Computed values

* zinc-blende Si0.5Ge0.5 (space group F-43m, #216), Pt at the Si position (PtSi), an ordered alloy, charge +2, atom: Si with 4 Ge at 2.39 to 2.42 Å, 4.0 Å from the defect: HSE06 ΔSCF on r2SCAN geometries (remark: such values missed their lab check; one k-point can split like atoms by about 0.3 eV; the frozen core may make Si's shifts 10 to 20% too large) Si 2p core-level binding energy shift from the defect-free crystal 0.44 eV